Simulation summary

With DFT (PBEsol), we obtain for the band of the antisymmetric C-H stretch of CH3 bonded to O (the lower in wavenumber of 2 such; 2 modes per cell) at the reacting site after the step Si-H* + Si(nPr)(OMe)3 → Si-Si(nPr)(OMe)2* + MeOH on H/Si(100)-(2×1) at 1 ML coverage (one H on each dimerized Si) (cell area 1.2 nm²) (remark: not checked against measurements; the product may have lower forms; rough, from few k-points) a per-cell infrared absorption intensity summed over x and y in the surface plane of 98 km/mol.
Calculations on the band of the O-H stretch of hydrogen-bonded OH bonded to Si (one mode per cell) at the reacting site before the step O-H* + Si(nPr)(OMe)3 → O-Si(nPr)(OMe)2* + MeOH on amorphous SiO2 with 4.1 OH per nm² (1.5 nm² cell) with DFT (PBEsol) (remark: not checked against measurements; one small patch, and a learned potential made the glass; rough, from few k-points) yield a per-cell infrared absorption intensity summed over x and y in the surface plane of 720 km/mol.